First-principles data

At the vdW-DF3-opt2 level, hetaerolite (zinc manganite) shows a spin moment of Mn of 3.07 μB.